At the r²SCAN+U level, Ca2 O6 Ti1 V1 (P21/m) shows an average partial charge on calcium by Bader partitioning of 1.60 e, an average partial charge on titanium by Bader partitioning of 2.37 e, an average partial charge on vanadium by Bader partitioning of 2.23 e and an average partial charge on oxygen by Bader partitioning of -1.30 e.

According to r²SCAN, HfZn (Cmcm) has an average partial charge on hafnium by Bader partitioning of 1.06 e and an average partial charge on zinc by Bader partitioning of -1.06 e.

At the r²SCAN+rVV10 level, UCl3·7H2O (P-1) shows an average partial charge on uranium by Bader partitioning of 2.33 e, an average partial charge on oxygen by Bader partitioning of -1.25 e, an average partial charge on hydrogen by Bader partitioning of 0.62 e and an average partial charge on chlorine by Bader partitioning of -0.75 e.

According to r²SCAN+rVV10, La2 Mn1 Se5 Sn1 (Cmc21) has an average partial charge on lanthanum by Bader partitioning of 1.84 e, an average partial charge on manganese by Bader partitioning of 1.04 e, an average partial charge on tin by Bader partitioning of 0.90 e and an average partial charge on selenium by Bader partitioning of -1.13 e.

At the r²SCAN level, Ga3 V12 Zn1 (Pmmm) shows an average partial charge on vanadium by Bader partitioning of 0.39 e, an average partial charge on zinc by Bader partitioning of -1.12 e and an average partial charge on gallium by Bader partitioning of -1.19 e.

According to r²SCAN, AgZn6Ga2 (Immm) has an average partial charge on silver by Bader partitioning of -0.45 e, an average partial charge on zinc by Bader partitioning of 0.13 e and an average partial charge on gallium by Bader partitioning of -0.17 e.

According to r²SCAN+U, Ag1 Np3 O12 Rb4 (Im-3m) has an average partial charge on rubidium by Bader partitioning of 0.86 e, an average partial charge on silver by Bader partitioning of 0.93 e, an average partial charge on neptunium by Bader partitioning of 2.82 e and an average partial charge on oxygen by Bader partitioning of -1.07 e.

At the r²SCAN level, Cs2 H4 Pt1 (P42/mnm) shows an average partial charge on cesium by Bader partitioning of 0.81 e, an average partial charge on platinum by Bader partitioning of -0.23 e and an average partial charge on hydrogen by Bader partitioning of -0.35 e.

At the r²SCAN level, Ac1 Cl1 O3 Ti1 (C2/m) shows an average partial charge on actinium by Bader partitioning of 2.30 e, an average partial charge on titanium by Bader partitioning of 2.34 e, an average partial charge on oxygen by Bader partitioning of -1.28 e and an average partial charge on chlorine by Bader partitioning of -0.81 e.

At the r²SCAN+rVV10 level, RbHgAsSe3 (P21/m) shows an average partial charge on rubidium by Bader partitioning of 0.81 e, an average partial charge on mercury by Bader partitioning of 0.36 e, an average partial charge on arsenic by Bader partitioning of 0.65 e and an average partial charge on selenium by Bader partitioning of -0.61 e.

At the r²SCAN level, O6 Sr2 Ta1 Y1 (Fm-3m) shows an average partial charge on strontium by Bader partitioning of 1.66 e, an average partial charge on yttrium by Bader partitioning of 2.20 e, an average partial charge on tantalum by Bader partitioning of 3.02 e and an average partial charge on oxygen by Bader partitioning of -1.42 e.

At the r²SCAN level, Au1 Ir1 Nb2 (P4/mmm) shows an average partial charge on niobium by Bader partitioning of 1.08 e, an average partial charge on iridium by Bader partitioning of -1.22 e and an average partial charge on gold by Bader partitioning of -0.95 e.